tetragonal Pd6GaSn (P4/mmm, No. 123) by r²SCAN => gallium electric field gradient (Vzz) 0.00 ×10²¹ V/m², tin electric field gradient (Vzz) 0.55 ×10²¹ V/m², tin electric field gradient (EFG) asymmetry parameter 0.00